Calculated properties

Compound, Space group, System, Method, Result
yttrium aluminum telluride (Y7Al2Te2), #44, -, r²SCAN, mass per unit volume 4.90 g/cm3; energy relative to the most stable decomposition products 22 meV atom⁻¹; cohesion energy 4.45 eV per atom; N(EF) 0.46 per eV per atom
strontium calcium yttrium oxide (Sr23Ca8YO32), #123, -, r²SCAN0, mass per unit volume 4.75 g/cm3; energy relative to the most stable decomposition products 54 meV atom⁻¹
cadmium scandium oxide (CdSc2O4), #62, -, r²SCAN, mass per unit volume 5.41 g/cm3; energy relative to the most stable decomposition products 58 meV atom⁻¹; cohesion energy 5.98 eV per atom
Th-Ir-Sn compound ThIrSn, #189, -, r²SCAN, mass per unit volume 13.24 g/cm3; energy relative to the most stable decomposition products -132 meV atom⁻¹; cohesion energy 6.41 eV per atom; N(EF) 0.22 per eV per atom
Ti-Ga compound Ti5Ga3, #193, -, r²SCAN+rVV10, mass per unit volume 5.71 g/cm3; energy relative to the most stable decomposition products 27 meV atom⁻¹; cohesion energy 4.70 eV per atom; N(EF) 0.48 per eV per atom
MgZn2Te3, Cc, -, r²SCAN, mass per unit volume 4.93 g/cm3; energy relative to the most stable decomposition products 13 meV atom⁻¹; cohesion energy 2.63 eV per atom
Ba12Si3O5, #230, -, r²SCAN+rVV10, mass per unit volume 4.66 g/cm3; energy relative to the most stable decomposition products 122 meV atom⁻¹; cohesion energy 4.30 eV per atom; N(EF) 0.64 per eV per atom
SrCu2As2, I4/mmm, -, r²SCAN, mass per unit volume 6.38 g/cm3; energy relative to the most stable decomposition products 11 meV atom⁻¹; cohesion energy 3.66 eV per atom; N(EF) 0.35 per eV per atom
Be8MnAl7Si8N24, #1, -, r²SCAN, mass per unit volume 3.34 g/cm3; energy relative to the most stable decomposition products 59 meV atom⁻¹; cohesion energy 5.77 eV per atom
ordered GeTe0.5Se0.5, #166, -, r²SCAN, mass per unit volume 5.99 g/cm3; energy relative to the most stable decomposition products 97 meV atom⁻¹; cohesion energy 3.19 eV per atom
gallium zirconium nitride (GaZr7N8), #225, -, r²SCAN, mass per unit volume 7.21 g/cm3; energy relative to the most stable decomposition products 162 meV atom⁻¹; cohesion energy 6.69 eV per atom; N(EF) 0.33 per eV per atom
cobalt aluminum oxide (Co4Al20O), #111, no spin, r²SCAN, mass per unit volume 3.49 g/cm3; cohesion energy 4.13 eV per atom; N(EF) 0.19 per eV per atom